{"formula": "Ca2 In1 Te4 Th1", "sg": "I4/mmm, no. 139", "case": "(100) surface", "xc": "r2SCAN+rVV10", "work function [eV]": 2.88}
{"formula": "Ca3 I2 P2 Sr1", "sg": "R3̄m, no. 166", "xc": "HSE", "calculated band gap [eV]": 2.39}